First-principles data

* CuPt₃O₆ (Cmmm, No. 65): r2SCAN+U spectral reflectance R(λ) at 450 nm 35 %, spectral reflectance R(λ) at 550 nm 31 %, spectral reflectance R(λ) at 633 nm 38 %, spectral reflectance R(λ) at 650 nm 38 %